First-principles data

crystal	symmetry	method	result
tetragonal AuO₄Ra₂Sc	P4/mmm	the study of doping limits (r²SCAN, against HSE06's band edges)	E_C − E_F at the n-type doping limit 0.333 eV; lowest Fermi level attainable by p-type doping, referenced to the VBM 0.53 eV
hexagonal Cl₉Mo₂Rb₃	P6₃/mmc	r²SCAN+U+rVV10	largest site-resolved magnetic moment 2.03 μ_B; magnetic polarization J 0.00 T; E(lowest non-FM order) − E(FM) -60 meV per magnetic atom
cubic BiCs₃Se₃	P2₁3	r2SCAN	volume per atom 44.0 Å3/atom
orthorhombic CGa₂Ta₄	Pbam	r2SCAN	r²SCAN ΔE_ads(H) -1.47 eV